Calculations on a Cu_{Sn} center in cassiterite (tin dioxide) (net spin 3 μB at charge 0 and 2 μB at charge -1) with HISS + one-dimensional multiphonon theory with HSE06 coupling (remark: the spin is unsure; from an extrapolated curve; near or past the s-wave limit, so it only shows fast capture; such values missed their lab check badly, and real capture can be far faster) yield a σp(T = 300 K) for direct multiphonon capture of a hole at a defect of charge -1 of 1.3e-12 cm².
With PBEsol on HSE06 geometries, we obtain for Tc on the Ga site in monoclinic gallia (charge +1, spin 3/2, on the Ga site with 6 O at a mean 2.00 Å, about Cs symmetry, nucleus: Ga with 4 O at 1.82 to 1.89 Å, 3.36 Å from the atom with the most spin) a CQ(⁶⁹Ga) of 19.0 MHz and a spin-up minus spin-down electron count in the atom's Voronoi cell of 0.006 electrons.
With HSE06 on r2SCAN geometries, we obtain for a Ga atom (neighbours O at 1.87, 1.92, 1.96 and 2.08 Å; H at 1.61 Å; nearest metal Zn at 2.86 Å; 1.61 Å from the defect) at an O vacancy with one H 2.5 Å away (charge -1; as H on metal; the missing O was bonded to 2 Ga and 2 Zn; the metals nearest to the vacant site are Zn at 1.6 Å, Ga at 2.1 Å, Ga at 2.2 Å, Zn at 2.4 Å and Ga at 3.6 Å) in amorphous Ga-Zn-O with Ga:Zn = 2:1 (remark: such values missed their lab check; a learned potential made the glass; metals trap two of the electrons) a NQCC C_Q for Ga-71 of -21.9 MHz and a quadrupolar asymmetry parameter ηQ of 0.76.
With r²SCAN, we obtain for a near-interface Ge DB (three Ge back bonds) with extra H in GeO2/Ge(001) (1.4 Å into the Ge from interface 2) (remark: one site in one model; a lower structure may be missing; not checked against measurements) an Eb(H) at constant q = 0 (vs. free H atom, Eb > 0 means bound) of 2.83 eV, an E_bind (isolated H atom reference, EF = E_VBM(Ge), > 0 if bound) of 2.76 eV, a binding energy relative to an isolated H atom with the Fermi level at Ge midgap (positive = bound) of 2.63 eV and a binding energy Eb with respect to a free H atom (EF at the Ge CBM, Eb > 0 if bound) of 2.49 eV.
Calculations on an F atom (bonded to B, and to Al of the surface; one of 2 alike) of intact adsorbed BF3 on bare AlN(10-10) (coverage 1.08 per nm²) with HSE06 ΔSCF on r2SCAN+rVV10 geometries (remark: its lab check passed, but had no case like this; at best metastable, as a reacted form is lower; a bond of the surface opens) yield a F 1s binding energy (referenced to the vacuum level of the adsorbate-free surface, calibrated to one measured line) of 691.89 eV.
With r2SCAN ΔSCF on r2SCAN+rVV10 geometries, we obtain for a C atom (in C2H6Ga; bonded to 3 H and Ga; one of 2 alike) of reacted GaMe3 (split into C2H6Ga (on Si) and CH3 (on Si)) on bare Si(111), with adatoms and rest atoms (2×2) (coverage 0.65 per nm²) (remark: its lab check passed, but had no case like this; the real surface's full reconstruction is left out; other products may be lower) a C 1s binding energy (referenced to the vacuum level of the adsorbate-free surface, calibrated to one measured line) of 288.70 eV.
With RPBE on rescaled r2SCAN geometries, we obtain for interstitial F in TaB2 (P6/mmm) (most stable site, F next to 1 B, F taken from F2 gas) (remark: not checked against measurements; the real crystal is probably full of vacancies, unlike this ideal one) a dissolution energy neglecting zero-point vibrations of 3.69 eV and a heat of solution with the ZPE correction calculated in r2SCAN of 3.75 eV.
Calculations on the cleavage of CH3CHCH* into CH3CCH* and H* on the Al/Cu-terminated (101) surface of θ-phase CuAl2 with r2SCAN+rVV10//rev-vdW-DF2 (remark: the same calculation in rev-vdW-DF2 missed its lab check) yield a forward activation barrier from the adsorbed reactant of 1.25 eV.
With optB88-vdW on rev-vdW-DF2 geometries, we obtain for an ordered monolayer of the thiol C4H10S (R-SH → RS* + ½ H2, R = butyl) on pristine Ta-terminated θ-TaN (0001) surface (5.38 molecules per nm², 2 per cell) (remark: not checked against measurements; the uncoated surface has a lower, rebuilt form) a SAM formation energy per molecule vs the unfunctionalized surface and gas-phase precursor (negative if exothermic) of -2.97 eV.
Calculations on H_i in a-Sn-Zn-O (Sn:Zn = 1:2) (154-atom sample no. 1, Fermi level at the conduction band minimum, against ½H2) with DD-PBE0 (remark: a learned potential made the glass; not checked against measurements) yield a defect formation energy at the lowest-energy site, q = +1 of -0.83 eV and a formation energy E_f at the most favorable site for charge -1, with the -1 state restricted to the hydride of 0.02 eV.
With LAK on r2SCAN geometries, we obtain for an O atom (bonded to 2 In and 2 Ga at 1.85 to 2.21 Å) in amorphous In-Ga-O with In:Ga = 1:2 (defect-free, quenched sample 5) (remark: such values missed their lab check; a learned potential made the glass) a ¹⁷O NMR quadrupolar coupling parameter C_Q of -1.87 MHz.
With r2SCAN ΔSCF, we obtain for the nearest metal to an H on metal at an O vacancy holding one H (charge -1; with two electrons trapped on metals) in amorphous Ga-Zn-O with Ga:Zn = 1:2 (remark: not checked against measurements; a learned potential made the glass; without the cell's charged background, about 0.2 eV higher per unit of positive charge; some sites may ionize in a larger cell; some sites include a lasting rearrangement of the glass; most sites are probably less stable than at charge +1) an average Ga 2p chemical shift at 10 gallium sites from the mean gallium binding energy in the defect-free film of -0.09 eV, a lowest Ga 2p chemical shift from the mean gallium binding energy in the defect-free film (10 sites where the atom is gallium) of -0.60 eV, a Ga 2p chemical shift with respect to the average Ga 2p binding energy in the defect-free film, highest of 10 sites where that atom is gallium of 0.67 eV, an average Zn 2p chemical shift at 13 zinc sites from the mean zinc binding energy in the defect-free film of -0.03 eV, a lowest Zn 2p chemical shift from the mean zinc binding energy in the defect-free film (13 sites where the atom is zinc) of -0.27 eV and a Zn 2p chemical shift with respect to the average Zn 2p binding energy in the defect-free film, highest of 13 sites where that atom is zinc of 0.28 eV.
Calculations on Rh(CH2CHCH2)(CO)2* on Rh(100) with rev-vdW-DF2 yield a shortest Rh-Rh bond length at the adsorbate/surface interface of 2.59 angstrom, a shortest adsorbate-to-substrate C–Rh bond distance of 1.99 angstrom, a shortest adsorbate-to-substrate H–Rh bond distance of 1.96 angstrom, a length of the longest Rh-C bond within the adsorbed species of 2.19 angstrom, a r_max(C–C), adsorbate-internal bonds of 1.48 angstrom and an adsorbate C–H bond length of 1.14 angstrom.
Calculations on the exchange reaction MoBr4(g) + SiH(CH3)3(g) → MoHBr3(g) + SiBr(CH3)3(g) with ωB97X-D3(BJ) yield a r(Mo–Br) of the reacting bond in the first reactant of 2.36 angstrom, a Mo–Br Mayer bond order in the first reactant (reacting bond) of 1.17, a Hirshfeld charge of Mo in the first reactant of 0.49 e, a Si–H interatomic distance for the bond undergoing reaction in the second reactant of 1.49 angstrom, a MBO(Si–H) for the reacting bond in the second reactant of 0.94 and a Hirshfeld charge on Si in the second reactant of 0.36 e.
Calculations on SiBrCl adsorbed on the ScSi (010) face terminated by scandium and silicon (c axis shortest, b axis longest) with r2SCAN+rVV10//rev-vdW-DF2 (remark: the same calculation in rev-vdW-DF2 missed its lab check; some starts fell apart, so it may be short-lived) yield a formation energy (gas-phase reference states: HCl, SiH4, HBr, H2) of -3.46 eV.
Calculations on the intermediate in the aqueous cleavage of the Si-H bond of SiH(SiH3)2-H (a cluster model of silicon) by water (6 further explicit waters, in pure water, associative path; at this point: adduct) with B3LYP-D4/C-PCM yield a Si-H bond distance (bond to the leaving group) of 1.623 angstrom, a Si–O distance to the incoming group of 1.888 angstrom and an angle between the newly bound group and the leaving group at the reaction center of 177 deg.